DFT results

[r²SCAN+rVV10] RbKAu4As2 [I-4]: cell volume per atom = 31.7 Å^3/atom